DFT results

[r²SCAN+rVV10] SrS2 [C2/c]: nearest neighbours (S–S) = 2.12 Å, nearest neighbours (Sr–S) = 3.00 Å
[r2SCAN meta-GGA] Ba2MgAg3As4 [P-4m2]: interband ε2 (3 eV) = 12, interband ε2 (5 eV) = 7.2
[r2SCAN meta-GGA] MgCu3Al9 [C2/m]: states at the Fermi level per eV per atom of its element (Cu 3d) = 0.098, states at the Fermi level per eV per atom of its element (Al 3p) = 0.22
[r2SCAN meta-GGA] Ga₂AgIr₂MnTi₂ [P4̄m2]: states at the Fermi level = 0.50 per eV per atom
[r2SCAN meta-GGA] FeSi₂ [P4/mmm]: absorption of a small sphere in water (400 to 700 nm) = 8.2 μm²/μm³, absorption of a small sphere in water (700 to 1350 nm) = 4.9 μm²/μm³
[r2SCAN meta-GGA] D022 TaPd3 [I4/mmm]: bulk modulus = 231 GPa
[r²SCAN+rVV10] C₆H₁₄CuN₂O₆ [P2₁]: nearest neighbours (H–O) = 0.98 Å, nearest neighbours (N–H) = 1.02 Å, nearest neighbours (H–C) = 1.09 Å, nearest neighbours (C–O) = 1.26 Å, nearest neighbours (N–C) = 1.31 Å, nearest neighbours (N–Cu) = 1.89 Å
[r²SCAN+U] CrCu₂K₃Cl₉ [P3̄m1]: magnetisation = 0.14 T, spin polarisation at Fermi level = -100 %